DFT results

Formula & Symmetry & Case & Functional & Remark & Result \\
\hline
Ni2AlGe & Fm-3m & - & PW91 & - & formation energy per atom -0.36 eV per atom \\
MnZnO2 & P3m1 & +1.6% uniaxial strain along [1-100] & PBE+U & not the ground state & net magnetic moment μ 1.25 Bohr magnetons per atom \\
MoW₂TaS₈ & No. 187 & - & GFN1-xTB (tight binding) & - & electronic density of states near the Fermi level (within about 0.4 eV) 0.236 states/eV per atom; Voigt–Reuss–Hill shear modulus 28.81 GPa; Young's modulus (Voigt–Reuss–Hill average) 74.59 GPa; c11 176.6 GPa; c12 43.57 GPa; c13 13.82 GPa \\
Ni₂Pt & No. 71 & - & LDA & - & formation energy per atom -0.05 eV per atom \\
ordered MoS₁.₅Se₀.₅ & - & 2D form, strained -2.4% along both in-plane axes & r2SCAN & - & ΔE vs. the undeformed cell 19.57 meV atom⁻¹; average in-plane stress σ2D (+ tensile, − compressive) -4.438 N/m \\
ordered Mn₃Ga₀.₅Al₀.₅ & No. 65 & +2.4% biaxial (001) strain at constant perpendicular cell length & PBEsol & doubtful & ΔE vs. the undeformed cell 13.67 meV atom⁻¹ \\
Al₂BiLaO₆ & No. 132 & - & MACE-MPA-0 (machine-learned potential) & - & maximum zone-centre phonon frequency ω_max of the modelled cell 698.4 cm-1; total-energy difference E − E(ordered I4̄2m) 1.275 meV atom⁻¹ \\
CsGeFI2 & P4/mmm & - & r2SCAN & - & atomic volume 33.7 Å^3/atom \\
ZnSiN₂ (zinc silicon nitride) & No. 187 & - & r2SCAN+D3(BJ) & - & unit cell dimension a 3.122 Å; unit cell dimension c 5.406 Å; density 4.422 g/cm3; mean nearest-neighbor separation 1.802 Å \\
PtMnFe₆ & No. 123 & - & PBEsol & - & atomic volume 11.6 Å^3/atom \\
Al4SbPAs2 & Pm & -1% biaxial strain in the (001) plane & PET-OMat-S (machine-learned potential) & without LO-TO splitting & top zone-centre optical mode 394 cm-1 \\
Ni2GeSi & Pmm2 & +2% uniaxial strain along [100] & PBE & - & electronic density of states near the Fermi level (within about 0.2 eV) 0.323 states/eV per atom; mean Fermi velocity ⟨vF⟩ 5.753 10⁵ m/s; ΔE vs. the undeformed cell 0.007 meV atom⁻¹; uniaxial stress (+ tensile, − compressive) 0.011 GPa \\